At the r²SCAN level, the Al3SrGe (0 0 1) surface (space group #123) (alternate slab termination) shows a γ_surf of 0.7 J/m^2.

According to r²SCAN, the CrAg2O4 (1 0 1) surface (space group #62) (without spin polarization) has a γ_surf of 0.5 J/m^2.